First-principles data

At the r²SCAN+rVV10 level, (CH3)3SiN(CH3)2 adsorbed on clean NiO(100) (molecularly adsorbed at 0.73 per nm²) (remark: no Hubbard U) shows a d_min(N_ads-Ni_surf) of 2.20 angstrom, a maximum change in Si–N bond length upon adsorption of 0.061 angstrom and a maximum change in C–N bond length upon adsorption of 0.027 angstrom.

At the rev-vdW-DF2 level, Me-amd adsorbed on Si-terminated NiSi2(111) precovered with 15.6 Ni per nm² (1.15 nm² cell, Me-amd: N,N'-dimethylacetamidinate) shows a d_min(N–Ni), adsorbate N to surface Ni of 1.91 angstrom, a d_min(N–Si), adsorbate N to surface Si of 1.85 angstrom, a maximum C-N bond length within the adsorbate of 1.47 angstrom and a r(C–C) within the adsorbate of 1.50 angstrom.

According to rev-vdW-DF2, SiHC(CH3)(NCH3)2* on Ni(111) (remark: some starts fell apart, so it may be short-lived) has a d_min(N–Ni), adsorbate N to surface Ni of 1.94 angstrom, a d_min(Si–Ni), adsorbate Si to surface Ni of 2.15 angstrom, a maximum C-N bond length within the adsorbate of 1.49 angstrom, a r(C–C) within the adsorbate of 1.52 angstrom, a C–Si bond length in the adsorbate of 2.04 angstrom and a Si–H bond length in the adsorbate of 1.51 angstrom.